costibite CoSbS (Pmn21), (100) surface, 7.2 Å film; GGA-PBEsol; E_surf: 1.3 J/m²
CoWP (Pnma, no. 62), tungsten-site rhenium, substituted fraction x = 1/8; r²SCAN; substitutional energy: 0.2 eV
Ta3NbW2C6 (P-62m, no. 189); GGA-PBE (remark: doubtful: it includes the strain energy of another functional's geometry); mixing energy relative to TaNbC2 and TaWC2 in the P-6m2 structure: 15.64 meV/atom
Hf2TiN3 (C2/m, no. 12); GGA-PBEsol; formation energy: -2.0 eV atom⁻¹
SnGeSeTe (R3m, no. 160), neutral tin antisite on the germanium site, 28 atoms per supercell, pure elements as reference; RPBE (remark: doubtful: it includes the strain energy of another functional's geometry); ΔEf: 0.0 eV
HfMoN2 (P-6m2, no. 187), (11-20) surface plane, film 7.3 angstroms in thickness; PET-OMAD-S (machine-learned potential); E_surf: 2.3 J/m²
LiMg2Sn (Cm), (010) surface, 8.3 Å film; GGA-PBE (remark: doubtful: it includes the strain energy of another functional's geometry); E_surf: 0.4 J/m²
α-cristobalite-like carbon dioxide (P4_12_12, no. 92), (001) surface plane, film 4.2 angstroms in thickness; BLYP; valence band maximum below the vacuum level: 9.0 eV